Cd(0001)/TiSi(210) (FeB structure) by r2SCAN+rVV10 → work of separation 1.30 J/m², work of adhesion (at most twice the metal's surface energy) 0.92 J/m², contact angle 0 degrees, spacing 2.35 Å
I-42d MgGeAs2(110)/I-42d CdGeAs2(110) junction, coincidence cell 3 by r2SCAN+rVV10 → work of separation 1.02 J/m², shortest distance across 2.41 Å, interface dipole 0.02 eV
F-43m BeSe(110) on Cm InGa3N4(010) [wurtzite (11-20)] by r2SCAN+rVV10 → work of separation 0.97 J/m², shortest distance across 1.58 Å, interface dipole 0.48 eV
Imm2 Cu2SnTe3(010) on Fm-3m VN(100) by r2SCAN+rVV10 → work of separation 0.53 J/m², shortest distance across 2.91 Å, contact potential 0.79 eV
Fm-3m Al(110)/P3_121 BaZnO2(01-12) junction by r2SCAN+rVV10 (remark: this method failed a lab check: work of separation) → work of separation 1.76 J/m²
Pm-3m HfRu(110)/I4_1/amd Sn(101) junction by r2SCAN+rVV10 → work of separation 2.74 J/m², shortest distance across 2.80 Å, contact potential 0.39 eV
R3c LiTaO3(11-20)/R3c ZnSnO3(11-20) junction by r2SCAN+rVV10 → work of separation 3.37 J/m², shortest distance across 1.95 Å, interface dipole -0.45 eV
Pnma PtSi(101) on I-42d CuInSe2(101) by r2SCAN+rVV10 (remark: this method failed a lab check: work of separation) → work of separation 1.18 J/m²
I4_1/amd SrCu2O2(101)/I-4 ZnAl2Se4(100) junction by r2SCAN+rVV10 → work of separation 0.44 J/m², shortest distance across 2.44 Å, interface dipole -1.55 eV
Fm-3m LaS(100) on Pm-3m Ti3AlC(100) by r2SCAN+rVV10 → work of separation 1.95 J/m², shortest distance across 2.56 Å, contact potential -1.72 eV
Cmcm ZrTe5(010)/Pm-3m Ni3Si(100) junction by r2SCAN+rVV10 → work of separation 1.95 J/m², shortest distance across 2.39 Å, contact potential -0.54 eV
Cmc2_1 SrBi2Ta2O9(100)/P4/nmm BiOCl(001) junction by r2SCAN+rVV10 → work of separation 0.42 J/m², shortest distance across 2.90 Å, interface dipole 0.63 eV
F-43m GaSb(110)/I-42d AgAlTe2(110) junction, coincidence cell 3 by r2SCAN+rVV10 → work of separation 0.50 J/m², shortest distance across 2.45 Å, interface dipole -0.03 eV
P-1 HfZrO4(001) [baddeleyite (001)]/Pnma Sr2Sn(100) junction by r2SCAN+rVV10 → work of separation 1.03 J/m², shortest distance across 2.38 Å, interface dipole 1.30 eV
Au(001)/SiC(11−20) (4H structure) by r2SCAN+rVV10 (remark: this method failed its lab check) → work of separation 2.25 J/m², work of adhesion (at most twice the metal's surface energy) 2.25 J/m², contact angle 52 degrees [experiment: Au on SiC: work of adhesion = 0.26 J/m² (1423 K, liquid metal)]
P4/mmm MnPt(110)/Pmn2_1 TaIrTe4(001) junction by r2SCAN+rVV10 → work of separation 1.24 J/m², shortest distance across 2.58 Å, contact potential -0.11 eV
P21 Te2O5(10-1) on P-421m BaSe3(101) by r2SCAN+rVV10 → work of separation 0.78 J/m², shortest distance across 1.80 Å, interface dipole 1.04 eV
P63/mmc Nb2GaC(0001) on P63/mmc Ru(0001) by r2SCAN+rVV10 → work of separation 5.82 J/m², shortest distance across 2.54 Å, contact potential -0.35 eV
R-3m PtCoO2(0001)/Fm-3m Pt(111) junction by r2SCAN+rVV10 → work of separation 5.24 J/m², shortest distance across 2.78 Å, contact potential -0.46 eV
Ag(001)/CaTiO3(001) (orthorhombic perovskite structure) by r2SCAN+rVV10 (remark: this method failed a lab check: a work of adhesion's change between two substrates) → work of separation 0.74 J/m², work of adhesion (at most twice the metal's surface energy) 0.74 J/m², contact angle 116 degrees
P4mm BaTiO3(100)/I4/mmm SnF4(001) junction by r2SCAN+rVV10 → work of separation 0.58 J/m², shortest distance across 2.18 Å, interface dipole -0.78 eV
Ia-3 Sc2O3(110) on Fm-3m NaCl(100) by r2SCAN+rVV10 → work of separation 0.56 J/m², shortest distance across 2.29 Å, interface dipole 0.05 eV
Ag(001)/O-terminated PdCoO2(0001) (delafossite structure) by r2SCAN+rVV10 → work of separation 2.63 J/m², work of adhesion (at most twice the metal's surface energy) 2.59 J/m², contact angle 0 degrees, spacing 2.01 Å
Fm-3m Al(111)/Pm-3m TbHg(110) junction by r2SCAN+rVV10 → work of separation 1.97 J/m², shortest distance across 2.73 Å, contact potential 0.34 eV
P63/mmc GaS(0001) on Pnnm InS(101) by r2SCAN+rVV10 → work of separation 0.34 J/m², shortest distance across 3.29 Å, interface dipole -0.28 eV
Pmn2_1 Cu3AsS4(010)/P6_3/mmc MoTe2(0001) junction by r2SCAN+rVV10 → work of separation 0.36 J/m², shortest distance across 2.92 Å, interface dipole 0.51 eV
Pm-3m VTc(100)/I-42d AgInTe2(001) junction by r2SCAN+rVV10 (remark: this method failed a lab check: work of separation) → work of separation 2.45 J/m²
Cmcm DyCl3(021)/Fm-3m CaF2(111) junction by r2SCAN+rVV10 → work of separation 0.36 J/m², shortest distance across 2.22 Å, interface dipole 1.54 eV
I4/mcm TiSb2(110) on P63mc MgTe(10-10) by r2SCAN+rVV10 (remark: this method failed a lab check: work of separation) → work of separation 0.61 J/m²
RuAl(110) on Si-ended Mo3Si(110) (A15 structure) by r2SCAN+rVV10 → work of separation 4.17 J/m², work of adhesion (at most twice the metal's surface energy) 4.17 J/m², contact angle 57 degrees, spacing 1.83 Å
P4/mbm Hf3Si2(111) on Ia-3 La2O3(110) by r2SCAN+rVV10 (remark: this method failed a lab check: work of separation) → work of separation 1.59 J/m²
C2/c Ta2O5(111)/C2/c LuNbO4(010) junction by r2SCAN+rVV10 → work of separation 0.99 J/m², shortest distance across 2.09 Å, interface dipole 0.65 eV